Calculated properties

α-Ga2O3 (R-3c) with 1.56 % of the Ga atoms substituted by Nb, i.e. 6.5×10²⁰ Nb per cm³, neutral dopants in a periodic supercell, undoped r2SCAN lattice parameters, without SOC
functional: DFT (r2SCAN)
remark: not checked against measurements; dopant states pin the Fermi level, so the carrier count is an estimate
projection of the CBM state onto Nb: 0.2 %
spin splitting at the bottom of the conduction band (E_minority − E_majority): 0.009 eV